[r2SCAN] VNbO4 (Cmmm), at 8 GPa: magnetic moment = 0.31 μ_B/atom
[PBEsol] RuBiSc2O6 (R3): magnetic moment = 0.10 μ_B/atom
[PBEsol] CoRh (P-6m2): magnetic moment = 1.19 μ_B/atom
[PBE] GeV2Te4 (I-4m2): magnetic moment = 0.57 μ_B/atom
[optB86b-vdW+U] ordered MnZr0.5Ti0.5O3 (R3) (remark: not the ground state): magnetic moment = 1.00 μ_B/atom
[PBEsol] L12 GaFe3 (Pm-3m), +1.5% [001] uniaxial strain: magnetic moment = 1.74 μ_B/atom
[PBEsol] CoFe7 (P-6m2): magnetic moment = 0.12 μ_B/atom
[PBE] Ni12AsP2 (Pm): magnetic moment = 0.00 μ_B/atom
[rev-vdW-DF2] RePtTe4 (P2/m): magnetic moment = 0.10 μ_B/atom
[LDA] Mn3S2Se (I-4m2) (remark: not the ground state): magnetic moment = 2.48 μ_B/atom
[PBE] Cu3Mn (Cmmm), -1.5% [010] uniaxial strain (remark: not the ground state): magnetic moment = 0.91 μ_B/atom
[PBE] MnCo (P4/mmm), on the lattice of MnPd: magnetic moment = 0.57 μ_B/atom
[TPSS] Zn2Ti (P63/mmc), -1% [11-20] uniaxial strain: magnetic moment = 0.42 μ_B/atom
[r2SCAN] CoMn2O3 (P-3m1): magnetic moment = 0.00 μ_B/atom
[LDA] VHfLi2O4 (P4/mmm): magnetic moment = 0.22 μ_B/atom
[PBE] Fe15Cr2La2 (R-3m): magnetic moment = 1.44 μ_B/atom